[r²SCAN] InAl4 (space group P-3): net spin moment = 0.00 Bohr magnetons per atom
[r²SCAN+rVV10] In2Se5 (space group C2/c): net spin moment = 0.00 Bohr magnetons per atom
[r²SCAN] Ti10Si5Te2 (space group Ccce): net spin moment = 0.00 Bohr magnetons per atom
[r²SCAN+rVV10] LaWB4 (space group P2/m): net spin moment = 0.00 Bohr magnetons per atom
[r²SCAN] KHf2Au3Ga3 (space group P-6m2): net spin moment = 0.00 Bohr magnetons per atom
[r²SCAN] AgHgVO4 (space group C2/c): net spin moment = 0.00 Bohr magnetons per atom
[r²SCAN] HfBe2C2 (space group P-3m1): net spin moment = 0.00 Bohr magnetons per atom
[r²SCAN] NbW8 (space group I4/mmm): net spin moment = 0.00 Bohr magnetons per atom